At the PBEsol level, CSi3 (Cm) shows a density of states within about 0.2 eV of the Fermi level of 0.124 states/eV per atom.
According to PBEsol, TaZrCrMo3 intermetallic (R3m) has a density of states within about 0.2 eV of the Fermi level of 0.683 states/eV per atom, a shear modulus (Hill average) of 64.92 GPa, a Young's modulus (Hill average) of 177.7 GPa, an elastic constant C11 of 328.6 GPa, an elastic constant C12 of 185.8 GPa and an elastic constant C13 of 174.7 GPa.
At the optB88-vdW level, Hf2RuCu intermetallic (Fm-3m) (+1.6% axial strain in the [110] direction) shows a density of states within about 0.2 eV of the Fermi level of 0.758 states/eV per atom and a mean Fermi velocity of 3.716 10⁵ m/s.
According to PBEsol, the copper nickel oxide CuNiO2 (C2/m) (+1% equibiaxial strain in (001)) has a density of states within about 0.2 eV of the Fermi level of 0.302 states/eV per atom, a mean Fermi velocity of 2.448 10⁵ m/s, a spin polarisation near the Fermi level of 83.12 %, a largest spin moment on one atom of 1.114 μB, an energy relative to the unstrained cell of 1.293 meV/atom and a mean in-plane stress, positive in tension of 2.248 GPa.